First-principles data

## monoclinic HfO2 (space group P21/c), interstitial Ta, net spin 0 μB at charge +5 and 1 μB at charge +4
r²SCAN results
remark: the same atoms are lower as another defect; an unsure charge correction
mass-weighted lattice relaxation ΔQ between the +5 and +4 charge states: 2.06 amu^½ Å
maximum atomic displacement between charge states +5 and +4: 0.10 Å

## GaN, point defect Ga_N, total spin moment of 1 μB in the -1 charge state and 0 μB in the -2 charge state
DD-r2SCAN results
mass-weighted lattice relaxation ΔQ between the -1 and -2 charge states: 1.78 amu^½ Å
maximum atomic displacement between charge states -1 and -2: 0.09 Å

## Si, Pt_Si–Naᵢ, total spin moment of 0 μB in the +1 charge state and 1 μB in the 0 charge state
DD-r2SCAN results
remark: the spin is unsure
mass-weighted lattice relaxation ΔQ between the +1 and 0 charge states: 2.14 amu^½ Å
maximum atomic displacement between charge states +1 and 0: 0.14 Å

## beta-Si₃N₄ (space group #176), point defect V_Si, total spin moment of 1 μB in the -1 charge state and 0 μB in the -2 charge state
HISS results
mass-weighted lattice relaxation ΔQ between the -1 and -2 charge states: 1.42 amu^½ Å
maximum atomic displacement between charge states -1 and -2: 0.23 Å

## 4H-SiC (space group #186), point defect Be_C, quasi-cubic C site, spin moment 2 μB in charge state 0 and 1 μB in charge state -1
r²SCAN results
remark: the same atoms are lower as another defect; the spin is unsure
mass-weighted lattice relaxation ΔQ between the 0 and -1 charge states: 1.05 amu^½ Å
maximum atomic displacement between charge states 0 and -1: 0.09 Å

## alpha-quartz SiO₂ (space group #154), point defect Oᵢ, total spin moment of 0 μB in the 0 charge state and 1 μB in the -1 charge state
HSE06 results
mass-weighted lattice relaxation ΔQ between the 0 and -1 charge states: 5.71 amu^½ Å
maximum atomic displacement between charge states 0 and -1: 0.59 Å